Calculated properties

Crystal	Space group	Case	Functional	Result
monoclinic Ba2InSi3	Cm, monoclinic	with the lattice vectors of Ba2InGa3	PBEsol	mean distance to the nearest neighbour 2.816 Å; mean distance from the Si site to its 4 nearest neighbours 2.857 Å
delafossite CuInO2	-	+1.2% shear, axes [11-20] and [1-100]	HSE06	mean distance to the nearest neighbour 1.922 Å; shortest distance from O to its first shell of neighbours 1.838 Å; longest distance from O to its first shell of neighbours 1.838 Å
HfSn2PtS8	C2/m	+3% biaxial strain in the (100) plane, other dimensions held	HSE06	mean distance to the nearest neighbour 2.468 Å; shortest distance from Sn to its first shell of neighbours 2.567 Å; longest distance from Sn to its first shell of neighbours 2.620 Å
rhombohedral Mg2Zn3S5	R3m, rhombohedral	+2.25% shear, axes [1-100] and [11-20]	HSE06	mean distance to the nearest neighbour 2.371 Å; shortest distance from Mg to its first shell of neighbours 2.410 Å; longest distance from Mg to its first shell of neighbours 2.455 Å
cubic Rb2Pt	Fm-3m, cubic	with the lattice vectors of Cs2Pt	r2SCAN	mean distance to the nearest neighbour 3.530 Å; mean distance from the Rb site to its 4 nearest neighbours 3.530 Å
tetragonal zircon BiVO4	I41/amd, tetragonal	+1.6% [100] uniaxial strain, lateral dimensions fixed	HSE06	mean distance to the nearest neighbour 1.819 Å; shortest distance from V to its first shell of neighbours 1.702 Å; longest distance from V to its first shell of neighbours 1.705 Å
tetragonal ZnAl2Se4	I-42m, tetragonal	under biaxial strain of +2% in the (110) plane, other dimensions fixed	HSE06	mean distance to the nearest neighbour 2.433 Å; shortest distance from Zn to its first shell of neighbours 2.491 Å; longest distance from Zn to its first shell of neighbours 2.494 Å
tetragonal Hf3Se2	I4/mmm, tetragonal	with the lattice vectors of Hf3Te2	r2SCAN+D3(BJ)	mean distance to the nearest neighbour 2.797 Å; mean distance from the Se site to its 5 nearest neighbours 2.801 Å